Calculated properties

Crystal & Functional & Areal energy density of the interface [J/m2] \\
\hline
Nb6C5/6H-SiC(000-1) & r2SCAN meta-GGA & 1.51 \\
HfB2/InGaAs2(001) & r2SCAN meta-GGA & 2.04 \\
CaGe/6H-SiC(0001) & r2SCAN meta-GGA & 1.95 \\
K/SiGe(001) & r2SCAN meta-GGA & -0.08 \\
ZrOs/4H-SiC(000-1) & r2SCAN meta-GGA & 2.11 \\
TiAl/CdS(10-10) & r2SCAN meta-GGA & -0.01 \\
ScIn3/BeTe(110) & r2SCAN meta-GGA & 0.17 \\
ScAs/GaP(001) & r2SCAN meta-GGA & 1.06 \\